According to r2SCAN meta-GGA, hexagonal GaPtMn(11-24) surface (space group No. 194) has a surface energy of 1.37 J/m². According to r2SCAN meta-GGA, the (11-1) surface of Ga2Si2O7 (space group C2/c) has a surface energy of 0.88 J/m². At the r2SCAN meta-GGA level, Cd3Ti4(103) surface (space group No. 139) shows a surface energy of 1.63 J/m². At the r2SCAN+D4 level, Ge5Te6(110) surface (space group No. 12) shows a surface energy of 0.28 J/m². At the r2SCAN meta-GGA level, the (211) surface of YAl (space group Pm-3m) shows a surface energy of 1.26 J/m². At the r2SCAN meta-GGA level, CuCo2Ge2(001) surface (space group No. 51) shows a surface energy of 1.59 J/m². At the r2SCAN+rVV10 level, the (010) surface of Ba2BiInS5 (space group Cmc21) shows a surface energy of 0.61 J/m². At the r2SCAN+rVV10 level, VPaO5(011) surface (space group No. 57) shows a surface energy of 0.92 J/m². According to r2SCAN meta-GGA, the (22-3) surface of NaLa5Mg4W4O24 (space group Cm) has a surface energy of 1.06 J/m². According to r2SCAN+rVV10, InZnAgTe3(107) surface (space group No. 122) (remark: perhaps lowered by a distortion) has a surface energy of 0.46 J/m². According to r2SCAN meta-GGA, Zn11Ca(312) surface (space group No. 141) has a surface energy of 1.14 J/m². According to r2SCAN meta-GGA, the (0001) surface of La6HfO12 (space group R-3) has a surface energy of 0.66 J/m². At the r2SCAN meta-GGA level, ordered BaZr0.75Ti0.25O3(201) surface (space group No. 123) shows a surface energy of 1.26 J/m². At the r2SCAN meta-GGA level, the (010) surface plane of yttrium dititanate (Y2Ti2O7) (space group No. 14) shows a surface energy of 1.13 J/m². At the r2SCAN meta-GGA level, Bi2Ba2O5(100) surface (space group No. 14) shows a surface energy of 0.31 J/m². According to r2SCAN+rVV10, the (001) surface of HgCdPCl (space group Pmma) has a surface energy of 0.21 J/m². According to r2SCAN meta-GGA, the (121) surface plane of bridgmanite (magnesium metasilicate) has a surface energy of 1.38 J/m². According to r2SCAN+rVV10, the (10-1) surface of Cu2CdGeTe3S (space group Cm) (remark: may be polar) has a surface energy of 0.54 J/m². According to r2SCAN meta-GGA, Sn2Ni2Pr(103) surface (space group No. 139) (no spin) has a surface energy of 0.81 J/m². According to r2SCAN meta-GGA, inverse perovskite SnSr3O(211) surface has a surface energy of 0.80 J/m². According to r2SCAN meta-GGA, the (31-2) surface of Zr2NiGa3 (space group Cm) (no spin) has a surface energy of 1.64 J/m². At the r2SCAN+rVV10 level, the (0001) surface of HgBi2 (space group P-3m1) shows a surface energy of 0.39 J/m². According to r2SCAN meta-GGA, the (100) surface of yavapaiite-type BaGe(PO4)2 (space group C2/m) has a surface energy of 0.91 J/m². At the r2SCAN meta-GGA level, Al5Cu5Sr2(111) surface (space group No. 38) shows a surface energy of 1.18 J/m².